Computed values

formula  symmetry  functional  interband contribution to ε2 at 0.5 eV  interband contribution to ε2 at 0.75 eV  interband contribution to ε2 at 1 eV  interband contribution to ε2 at 1.25 eV  interband contribution to ε2 at 1.5 eV  interband contribution to ε2 at 2 eV
cubic Fe-Co-Ni-Al compound FeCoNiAl  F-43m  DFT (r2SCAN)  11  2.8  0.74  2.6  9.2  18